[r²SCAN] ordered Mg₂Ge₀.₅Si₀.₅ (R3̄m), 300 K: frequency at 50% cumulative lattice thermal conductivity for 100 nm grains = 111 cm⁻¹, frequency at 90% cumulative lattice thermal conductivity for 100 nm grains = 231 cm⁻¹
[r2SCAN+rVV10] RbVP₂S₇ (C2), 300 K: frequency at 50% cumulative lattice thermal conductivity for 100 nm grains = 53 cm⁻¹, frequency at 90% cumulative lattice thermal conductivity for 100 nm grains = 255 cm⁻¹
[r2SCAN+rVV10] ordered Mg₀.₂Cd₀.₈Te (I4̄m2), 300 K: frequency at 50% cumulative lattice thermal conductivity for 100 nm grains = 32 cm⁻¹, frequency at 90% cumulative lattice thermal conductivity for 100 nm grains = 87 cm⁻¹
[r²SCAN] Rb₂CaP₂O₆ (R3̄m), 600 K: frequency at 50% cumulative lattice thermal conductivity for 100 nm grains = 89 cm⁻¹, frequency at 90% cumulative lattice thermal conductivity for 100 nm grains = 515 cm⁻¹
[r²SCAN] ScGa₂AlO₆ (C2/c), 600 K: frequency at 50% cumulative lattice thermal conductivity for 100 nm grains = 91 cm⁻¹, frequency at 90% cumulative lattice thermal conductivity for 100 nm grains = 283 cm⁻¹
[r²SCAN] AgZnGaF₆ (P3̄1c), 300 K: frequency at 50% cumulative lattice thermal conductivity for 100 nm grains = 50 cm⁻¹, frequency at 90% cumulative lattice thermal conductivity for 100 nm grains = 213 cm⁻¹
[r²SCAN] SrPd3O6 (Cmmm), at 300 K: frequency at 50% cumulative lattice thermal conductivity for 100 nm grains = 123 cm⁻¹, frequency at 90% cumulative lattice thermal conductivity for 100 nm grains = 286 cm⁻¹
[r2SCAN+rVV10] Nd₄N₂Te₃ (Pnma), 300 K: frequency at 50% cumulative lattice thermal conductivity for 100 nm grains = 42 cm⁻¹, frequency at 90% cumulative lattice thermal conductivity for 100 nm grains = 414 cm⁻¹
[r²SCAN] ScIn(BO₃)₂ (R3̄), 600 K: frequency at 50% cumulative lattice thermal conductivity for 100 nm grains = 110 cm⁻¹, frequency at 90% cumulative lattice thermal conductivity for 100 nm grains = 285 cm⁻¹
[r²SCAN] Cu2CdSiTe2S2 (Fmm2), at 300 K: frequency at 50% cumulative lattice thermal conductivity for 100 nm grains = 37 cm⁻¹, frequency at 90% cumulative lattice thermal conductivity for 100 nm grains = 77 cm⁻¹
[r²SCAN] Ba₂LaSbO₆ (R3̄), 300 K: frequency at 50% cumulative lattice thermal conductivity for 100 nm grains = 126 cm⁻¹, frequency at 90% cumulative lattice thermal conductivity for 100 nm grains = 388 cm⁻¹
[r2SCAN+rVV10] Tb7CoI12 (R-3), at 600 K: frequency at 50% cumulative lattice thermal conductivity for 100 nm grains = 21 cm⁻¹, frequency at 90% cumulative lattice thermal conductivity for 100 nm grains = 71 cm⁻¹
[r²SCAN] La₂N₂S (C2/c), 300 K: frequency at 50% cumulative lattice thermal conductivity for 100 nm grains = 68 cm⁻¹, frequency at 90% cumulative lattice thermal conductivity for 100 nm grains = 296 cm⁻¹
[r²SCAN] BaGeSi₃O₉ (P6̄c2), 300 K: frequency at 50% cumulative lattice thermal conductivity for 100 nm grains = 116 cm⁻¹, frequency at 90% cumulative lattice thermal conductivity for 100 nm grains = 330 cm⁻¹
[r²SCAN] AuInS (P2₁/c), 300 K: frequency at 50% cumulative lattice thermal conductivity for 100 nm grains = 43 cm⁻¹, frequency at 90% cumulative lattice thermal conductivity for 100 nm grains = 101 cm⁻¹
[r2SCAN+U] MnSc₂O₄ (Fd3̄m), 600 K: frequency at 50% cumulative lattice thermal conductivity for 100 nm grains = 95 cm⁻¹, frequency at 90% cumulative lattice thermal conductivity for 100 nm grains = 251 cm⁻¹